| Formula | Space group | System | Method | Remark | Work function [eV] |
|---|---|---|---|---|---|
| Ti2NiAs | P2_1/m | (010) slab, 3.6 Å thick film | PBEsol | - | 4.0 |
| MgSc2Au4In | R-3m | (11-20) slab, 11.7 Å thick film | r2SCAN | - | 4.0 |
| Ag2Al3 | R-3m | (10-11) slab, 7.6 Å thick film | r2SCAN | - | 4.3 |
| V3Mo8 | C2/m | (100) slab, 14.1 Å thick film | HSE06 | - | 4.3 |
| TaMoN | Cm | (010) slab, 7.3 Å thick film | optB88-vdW | - | 4.1 |
| Rh8Ni | I4/mmm | (110) slab, 11.3 Å thick film | r2SCAN+rVV10 | - | 5.2 |
| RuCo4Si5 | P4/mmm | (110) surface, 8.0 Å film | r2SCAN | - | 4.8 |
| LaFeGe3 | I4mm | (100) surface, 8.6 Å film | PBEsol | - | 4.0 |
| PoSbBr | P3m1 | atomically thin sheet, 4 layers thick | r2SCAN+D3(BJ) | doubtful | 6.6 |
| Ge3C | R-3m | (11-20) slab, 9.1 Å thick film | LDA | - | 4.5 |
| Zr8CN2 | C2/m | (010) slab, 11.5 Å thick film | PBEsol | - | 3.1 |
| TaNiP | Pnma | (010) slab, 3.6 Å thick film | HSE06 | - | 4.5 |
| NbAs2 | C2/m | (100) surface, 12.2 Å film | r2SCAN | - | 4.8 |
| cobalt phosphoselenide (CoPSe) | P2_1/c | (100) slab, 5.5 Å thick film | r2SCAN | - | 4.9 |
| SrNi4Ga2 | I4/mcm | (101) surface, 10.5 Å film | r2SCAN | - | 3.4 |
| Pd4CuIn | C2/m | (110) slab, 10.4 Å thick film | v2-sregTM | - | 4.7 |
| Hf4MoPd | P4/mmm | (110) slab, 11.7 Å thick film | PBEsol | - | 4.3 |
| IrSb2 | P2_1/c | (010) slab, 13.1 Å thick film | PBEsol | - | 4.7 |
| LaYPd2In4 | Amm2 | (010) slab, 6.8 Å thick film | HSE06 | - | 3.8 |
| ScPdP | P-62m | (10-10) slab, 5.7 Å thick film | PBEsol | - | 3.3 |
| ScCuB | Cmcm | (100) slab, 3.4 Å thick film | r2SCAN | - | 3.4 |
| InGa4Bi | - | (11-20) slab, ~7 Å thick, outermost Ga replaced by Zn | PBEsol | doubtful | 4.1 |
| FeCo5Pd | R3m | (11-20) slab, 5.1 Å thick film | r2SCAN | - | 4.4 |
| Y2SiSe | I4_1/amd | (001) slab, 8.6 Å thick film | r2SCAN | - | 3.6 |